First-principles data

Formula & System & Theory & Remark & Energy difference from the wurtzite phase, E − E$_{wurtzite}$ [meV per formula unit] \\
\hline
rock salt GaN with Be on 8.33% of the cation sites and Si on 8.33% of the cation sites & stress-free, one quasi-random Ga40Be4Si4N48 cell & HSE06 on r2SCAN+rVV10 geometries & the same calculation in r2SCAN+rVV10 missed its lab check & 920.8 \\
zb-Al$_{0.75}$Sc$_{0.25}$N supercell whose cation sublattice is 2.08% silicon and whose anion sublattice is 2.08% carbon & zero stress, one Al$_{35}$Sc$_{12}$SiCN$_{47}$ special quasirandom structure (SQS) & HSE06 on r2SCAN+rVV10 geometries & not checked against measurements & 98.5 \\
cubic zinc-blende AlN with 8.33% of the cations substituted by In and 8.33% by Gd & zero stress, one Al$_{40}$In$_4$Gd$_4$N$_{48}$ special quasirandom structure (SQS) & LDA & not checked against measurements & 45.8 \\
zinc blende BeO with Mg on 50% of the cation sites & stress-free, one quasi-random Be24Mg24O48 cell & PBEsol & not checked against measurements & 69.0 \\
AlN in the NaCl (B1) structure containing 12.5% lithium and 25% silicon on the metal sites & zero stress, one Al$_{30}$Si$_{12}$Li$_6$N$_{48}$ special quasirandom structure (SQS) & LDA & the same calculation in r2SCAN+rVV10 missed its lab check & 220.2 \\
flat-constrained layered hexagonal Al$_{0.67}$Sc$_{0.33}$N with 8.33% As substitution on the anion sublattice & zero stress, one Al$_{32}$Sc$_{16}$N$_{44}$As$_4$ special quasirandom structure (SQS) & r2SCAN+rVV10 & not checked against measurements & 207.6 \\
zinc blende GaN with Mg on 6.25% of the cation sites and Mo on 2.08% of the cation sites & stress-free, one quasi-random Ga44Mg3MoN48 cell & r2SCAN+rVV10 & not checked against measurements & 8.4 \\
ZB Zn$_{0.67}$Mg$_{0.33}$O containing tin dopants on 4.17% of cation sites and compensating cation vacancies at a site fraction of 4.17% & zero stress, one Zn$_{28}$Mg$_{16}$Sn$_2$O$_{48}$ special quasirandom structure (SQS) & r2SCAN & not checked against measurements & 62.1 \\